Calculated properties

* EuSi6 (space group Cmcm), (110) facet, outermost layer 2 Si, subsurface 2 Si and Eu: DFT (r2SCAN) outward relaxation of surface Si atoms relative to the slab center -0.47 Å
* Lu2Cr2C3 (space group C2/m), (100) facet, outermost layer a half-occupied layer of C, subsurface Lu: DFT (r2SCAN) outward relaxation of surface C atoms relative to the slab center -0.18 Å
* CaAuAl (space group Pnma), (101) surface, ending in CaAu over Ca: DFT (r2SCAN) outward relaxation of surface Au atoms relative to the slab center -0.31 Å, outward relaxation of surface Ca atoms relative to the slab center 0.01 Å
* VAs (space group Cmcm), (010) surface, ending in As over 2 V: DFT (r2SCAN) outward relaxation of surface As atoms relative to the slab center 0.02 Å